Compound & Case & Functional & Remark & Result \\
\hline
single gas-phase pair of neutral Re and Os atoms & lowest-energy state found, classical scattering from the repulsive branch, as a function of c.m. collision energy & scalar-relativistic ωB97M-V & not checked against measurements & momentum transfer cross-section σmt at a collision energy of 100 eV 5.09 Å²; momentum transfer cross-section σmt at a collision energy of 300 eV 3.54 Å²; momentum transfer cross-section σmt at a collision energy of 1000 eV 2.17 Å²; momentum transfer cross-section σmt at a collision energy of 3000 eV 1.29 Å² \\
single gas-phase pair of neutral Lu and Hg atoms & lowest-energy state found, classical scattering from the repulsive branch, as a function of c.m. collision energy & scalar-relativistic CCSD(T) & not checked against measurements & momentum transfer cross-section σmt at a collision energy of 100 eV 5.62 Å²; momentum transfer cross-section σmt at a collision energy of 300 eV 3.67 Å² \\